Calculated properties

[optB88-vdW//rev-vdW-DF2] surface reaction CH2CO_ads → CH2C_ads + O_ads on single-crystal Mo(110) (remark: not checked against measurements): reaction energy E_rxn, non-interacting separate adsorbates = -1.56 eV
[optB88-vdW//r2SCAN+rVV10] amorphous Si2N2O substrate exposing 1.7 NH2, 3.4 OH and 3.4 NH sites per square nanometer, reaction Ru(tmm)(CO)3 → Ru(tmm)(CO)2* + CO (Ru(tmm)(CO)3 = tricarbonyl(trimethylenemethane)ruthenium) at a full inhibitor layer of (dimethylamino)trimethylsilane (bound by SiMe3(NMe2) + H* → SiC3H9* + C2H7N; 2.5 per nm²), 1.18 nm² periodic slab model (remark: not checked against measurements; a spectator ligand has slipped on or left its metal; its edge-sharing tetrahedra may be unusually reactive; one patch of a glass that a learned potential made; the slab has a lower form): ΔE_rxn (separated reactants → adsorbed products) = 1.92 eV, overall reaction energy, separated reactants to separated products = 2.09 eV
[HSE06-D3(BJ)//r2SCAN+rVV10 with a ωB97M-V cluster correction] hydroxylated (101) face of α-cristobalite (SiO2) bearing 4.9 Q³ silanols per nm², etch step (*O)SiF3 + HBr(g) → *OH + SiBrF3(g) (HBr breaking the last Si-O back bond; once the site has reacted with 2 HF), lateral cell size: 1.63 nm² (remark: not checked against measurements): overall reaction energy (isolated reactants to isolated products) = 0.52 eV, reaction energy from separated reactants to adsorbed products = 0.10 eV, E_des of the gaseous product = 0.43 eV
[optB88-vdW//rev-vdW-DF2] reaction step from IrCl3* and Si(CH3)3* to IrCl2* and SiCl(CH3)3* on the Ir(111) facet (remark: this method puts whole depositions too far uphill; a bond is so stretched that an adsorbate may be little more than its pieces): reaction energy E_rxn, non-interacting separate adsorbates = 0.36 eV
[rev-vdW-DF2] Si2H6(a) → 2 SiH3(a) over Cu(111) (remark: not checked against measurements; an adsorbate has partly split): reaction energy E_rxn, non-interacting separate adsorbates = -0.20 eV
[r2SCAN+rVV10//rev-vdW-DF2] the reaction SiH3I* → SiH2I* + H* on Si-terminated NbSi2(10-12) (remark: not checked against measurements; a bond is so stretched that an adsorbate may be little more than its pieces): reaction energy E_rxn, non-interacting separate adsorbates = -1.39 eV
[rev-vdW-DF2] surface reaction CHC_ads → C2_ads + H_ads on single-crystal Ru(10-15) (remark: not checked against measurements): reaction energy E_rxn, non-interacting separate adsorbates = -0.01 eV
[RPBE//rev-vdW-DF2] the reaction RhO(EtCp)* → Rh(EtCp)* + O* on Rh(111) (remark: this method puts whole depositions too far uphill): reaction energy E_rxn, non-interacting separate adsorbates = -0.34 eV